First-principles data

## delafossite AgRhO2 (space group R-3m), Rh on Ag's site, in the growth that favours it most
r2SCAN with HSE06 band edges results
remark: further charges may be stable
defect formation energy with E_F halfway between the VBM and CBM: 1.54 eV